Simulation summary

orthorhombic sodium perchlorate (Cmcm)
functional: PBE0
theoretical smallest direct gap: 8.90 eV
density ρ: 2.44 g/cc
signed distance to the hull of all other phases (positive above): 100 meV atom⁻¹
expt.: density 2.5 g/cm³ (orthorhombic, single crystal)

RbCdP (P4/nmm)
functional: HSEsol
theoretical smallest direct gap: 1.22 eV
density ρ: 4.74 g/cc
signed distance to the hull of all other phases (positive above): -81 meV atom⁻¹

K2Ba3S6 (Pmm2)
functional: HSE06 hybrid DFT
theoretical smallest direct gap: 2.61 eV

Cs2PdC2 (P-3m1)
functional: HSE06 hybrid DFT
theoretical smallest direct gap: 2.61 eV

orthorhombic ammonia borane (NH6B)
functional: GGA-PBE
theoretical smallest direct gap: 6.18 eV

Bi2Sn2Ge5Te10 (R3m)
functional: HSE06 hybrid DFT
theoretical smallest direct gap: 0.44 eV

silver tantalate (R-3)
functional: r2SCAN meta-GGA
theoretical smallest direct gap: 2.76 eV

Ca2(SeO3)(SeO4) (P-1)
functional: r²SCANh
theoretical smallest direct gap: 5.47 eV
density ρ: 3.75 g/cc
signed distance to the hull of all other phases (positive above): 10 meV atom⁻¹